α-cristobalite SiO2(101) with 4.9 single silanols per nm², C atom (in C4H10GaO3; bonded to 2 H, O and C) of the adsorbed product of the step O-GaEt2* + O3 → O-GaEt(OOOEt)* (earlier: GaEt3 binds at O-H and loses Et as C2H6), coverage 0.61 per nm² by r²SCAN+rVV10 (remark: the product may have lower forms) -> bond length C-H 1.09 Å, bond length C-O 1.43 Å, bond length C-C 1.51 Å, height above the adsorbate-free surface's top heavy atom 1.1 Å